DFT results

an unsupported (001) nanosheet comprising 2 cationic layers of orthorhombic Pca21-ZrO$_{2}$ (polar along c, 1 F⁻_ads (positive face) and 1 F_O (negative face) per 27 Å² surface cell, polarity labels refer to the as-cut slab) was studied in LDA on r2SCAN+rVV10 geometries (remark: not checked against measurements), where its ΔE$_{bulk}$ of the parent phase relative to the m-phase (P21/c) equals 40.1 meV per cation.

Within r²SCAN, H interstitial in amorphous Ga-Zn-O (Ga:Zn = 5:1) (Zn–H–Ga bridge in charge state -1, Zn–H 1.70 Å, H–Ga 1.73 Å, min. H···O separation 2.35 Å) (remark: a learned potential made the glass; this method's wavenumbers just missed their lab check) is found to have a highest harmonic wavenumber of H of 1596 cm^-1 and a Bader charge on H of -0.49 e.

Within r2SCAN+rVV10, wurtzite GaN with Ca on 16.7% of the cation sites and Zr on 16.7% of the cation sites (stress-free, one quasi-random Ga32Ca8Zr8N48 cell) (remark: not checked against measurements) is found to have an a-axis lattice parameter of 3.356 angstrom and a unit-cell dimension along the c axis of 5.291 angstrom.

Within r2SCAN ΔSCF on r2SCAN+rVV10 geometries, an O atom (bonded to 3 Ru of the surface) of the adsorbed product of the step RuO4 → RuO3* + O* on clean Ru(0001) (coverage 0.99 × 10¹⁴ cm⁻²) (remark: its lab check passed, but had no case like this; the product may have lower forms) is found to have a binding energy of the O 1s photoemission line (zero at the Fermi level, calibrated using one measured line) of 530.27 eV.

Within r2SCAN+rVV10, the reaction P-O + H2O → P-OH + H-O of one molecule with one P-O bond in glassy phosphosilicate network of composition Si$_{32}$P$_{4}$O$_{74}$ with 0.125 P atoms per Si (at one 1.58 Å bond picked for a low transition state and for a low product, with the attacked P bonded to 4 O, and the leaving O to 1 P and 1 Si at an angle of 147° to the bond) (remark: the glass is a bond-switching model; other bonds change too) is found to have a reaction-energy zero-point correction ΔZPE (free gas and pristine glass as reference) of 0.11 eV.

Within optB88-vdW//rev-vdW-DF2, NH$_{2}$NH* → NH$_{2}$* + NH* on Cu(111) (remark: not checked against measurements) is found to have a reaction energy E$_{rxn}$, non-interacting separate adsorbates of -0.63 eV.

platinum dialuminide (space group No. 225) (CaF2 prototype, tensile axis ∥ [110], all other σ$_{ij}$ = 0) was studied in r²SCAN (remark: this method missed its lab check; in r2SCAN an instability sets in before the peak), where its ideal strength to Young's modulus ratio equals 0.204.

the cyclo-CH(CH$_{2}$CH$_{3}$)CH$_{2}$CH$_{2}$CH$_{2}$CH$_{2}$ adsorption structure on Mo(110) was studied in rev-vdW-DF2 (remark: this method missed its lab check on binding energies), where its Gibbs adsorption energy within the harmonic approximation at 200 °C and 10 Pa equals 0.43 eV, its Gibbs adsorption energy within the harmonic approximation at 300 °C and 10 Pa equals 0.69 eV and its Gibbs adsorption energy within the harmonic approximation at 400 °C and 10 Pa equals 0.94 eV.